compound	case	functional	remark	result
single gas-phase pair of neutral Lu and Hg atoms	putative electronic ground state	scalar-relativistic r2SCAN	-	HOMO energy at 1 Å -4.02 eV; HOMO energy at 1.1 Å -4.15 eV; HOMO energy at 1.2 Å -4.29 eV; HOMO energy at 1.3 Å -4.42 eV; HOMO energy at 1.4 Å -4.50 eV; HOMO energy at 1.5 Å -4.26 eV
AlAs (F-43m) with Sn on 3.12% of the Al sites (6.8×10²⁰ cm⁻³)	periodic array of neutral dopants, at the undoped r2SCAN lattice, no spin-orbit coupling	HSE06 on r2SCAN geometries	not checked against measurements; its carriers are neither clearly free nor bound	doping-induced valence band edge shift (aligned at the host cores) -0.019 eV; spectral weight retained by the valence band edge 99 %; percentage contribution of tin to the valence band maximum (VBM) 1.2 %; CBM shift upon doping, with host-core alignment -0.043 eV; unfolded weight at the conduction band edge Ec 99 %; Sn character at the bottom of the conduction band 4.4 %
a-GaZnO (Ga:Zn = 1:5)	Zn atom (bonded to 4 O; 3.42 Å from the defect) at an O vacancy (charge +2; the missing O was bonded to 2 Ga and 1 Zn; nearest metals Ga at 2.1 Å, Zn at 2.6 Å, Zn at 3.0 Å, Ga at 3.3 Å and Zn at 3.4 Å)	r2SCAN meta-GGA	not checked against measurements; a learned potential made the glass; without the cell's charged background, about 0.2 eV higher per unit of positive charge; with the core hole its sign may differ	initial-state chemical shift of the Zn 1s binding energy from its mean in the defect-free film 0.11 eV; defect-induced initial-state shift in the Zn 1s binding energy of the same atom 0.20 eV
reaction Si3H8* → SiH3SiH2* + SiH3* on Ni/Si-terminated NiSi(111) precovered with 1.9 (EtCp) per nm²	simulation cell of 1.54 nm² in the surface plane	r2SCAN+rVV10//rev-vdW-DF2	not checked against measurements	ΔrE for separately adsorbed species -1.42 eV
In2O3 (Ia-3) with I on 2.08% of the O sites (9.5×10²⁰ cm⁻³)	periodic array of neutral dopants, at the undoped r2SCAN lattice, no spin-orbit coupling	r2SCAN meta-GGA	the same calculation in HSE06 missed its lab check	calculated ΔEg (undoped host, same electron density, jellium background) -0.020 eV; increase in the absorption threshold energy on adding the same number of electrons to the undoped host in jellium 1.206 eV; electron effective mass from the plasma frequency (undoped host in jellium, same n) 0.388 m_0; unscreened ħω_p (undoped host, same electron count, jellium background) 1.84 eV
bare (111)-oriented nickel surface	ordered monolayer of the phosphonic acid C12H27O3P (R-PO(OH)2 → RPO3H* + ½ H2, R = dodecyl)	rev-vdW-DF2	not checked against measurements; a small difference, which magnifies errors	incremental reaction energy per added molecule (3.21 → 3.85 nm⁻², negative if exothermic) -2.1 eV; incremental reaction energy per added molecule (3.85 → 4.81 nm⁻², negative if exothermic) -2.8 eV
SiH3Cl adsorbate on Si-terminated Mo3Si(110) bearing 7.4 Br atoms nm⁻²	simulation cell of 1.35 nm² in the surface plane	RPBE//rev-vdW-DF2	a rough estimate, and no saddle	energy cost of forcing the molecule through the layer, with respect to the gas 1.88 eV
[MoO(C4H4O6)(OH)(H2O)2](aq)	distorted octahedral, doublet, ligand bound by 1 alcohol O and 1 carboxyl O, protonated at alcohol O and carboxyl O; ligand, in any protonation state: L-tartrate	B3LYP-D4/C-PCM with no outer waters	-	d(O–H) of the most positively charged hydrogen 0.973 Å; vibrational zero-point energy 419.1 kJ mol⁻¹; coordination number of molybdenum 6
SiO2/Si(001) (model 3)	Si dangling bond (backed by three Si, a centre of the Pb family) with added O near the interface, d_int = 0.9 Å (in Si, from interface #1)	HISS	one site in one model; shallow levels aren't counted; a lower structure may be missing; the passivant also bonds to other atoms; includes a wider rearrangement of the stack; its rebonding leaves an atom further out short of a bond	thermodynamically stable charge state with the Fermi level at the Si valence band maximum 1 e; q at EF = E_CBM of Si 0.00 e
gas-phase oxidative addition MoCp2 + N2H4 → Mo(NH2)2Cp2	-	ωB97X-D3(BJ)	-	q(Mo) (Hirshfeld, reactant 1) 0.36 e; nitrogen-nitrogen internuclear separation in the reacting bond of the second reactant 1.42 Å; second-reactant N–N Mayer bond order for the bond that reacts 1.08; q_Hirshfeld(N) at the reaction site in reactant 2 -0.23 e
Si0.5Ge0.5(100) surface with OH on the dimer Si and H on the dimer Ge, in a zigzag pattern along each row	band of the O-H stretch of OH bonded to Si (one mode per cell) at the reacting site after the step O-H* + Hf(NMe2)4 → O-Hf(NMe2)3* + HNMe2, lateral cell size 1.2 nm²	rev-vdW-DF2	one random arrangement of the alloy; the product may have lower forms	mean length of the bonds involved in the stretch 0.973 Å
C dangling bond (backed by three C) near the SiO2/diamond(111) interface	0.9 Å into the diamond from interface 1	r2SCAN meta-GGA	one site in one model; the same calculation in HSE06 failed its lab check on Si and SiC	transition level above valence band of diamond (0/-1) 2.68 eV
one extra Ge atom in amorphous SiC:H containing 42% H	q = +2, EF = Eg/2 above the VBM, average of the lowest-energy sites of all cells	PBEsol on r2SCAN geometries	not checked against measurements; the glass is a bond-switching model; charge or spin leaves the guest in some cells	solution energy referenced to bulk Ge 3.82 eV; E_sol vs. isolated Ge atom -0.33 eV
monoclinic HfO2	La substituting for Hf adjacent to an interstitial Cu atom (La(Hf)–Cu(i)), net magnetization 1 μB (q = -1), 0 μB (q = -2)	r2SCAN meta-GGA	one charge is never the lowest (negative U)	mass-weighted displacement ΔQ between charge states -1 and -2 2.71 amu^½ Å; largest shift in atomic position between the relaxed -1 and -2 charge states 0.18 Å
Y on Ni's site in amorphous Ni55W45	mean over sites	r2SCAN meta-GGA	not checked against measurements; a learned potential made the glass	substitution energy relative to bulk Y and bulk Ni 1.90 eV
the reaction Al(CH3)3Cl* + Cu* → Al(CH3)2Cl* + Cu(CH3)* on Al/Cu-terminated θ-CuAl2(101)	-	r2SCAN+rVV10//rev-vdW-DF2	the same calculation in rev-vdW-DF2 missed its lab check; the barrier may be too low, as DFT didn't follow the whole path; a lower minimum lies just before the saddle	activation energy Ea (reference: reactants adsorbed separately) 0.40 eV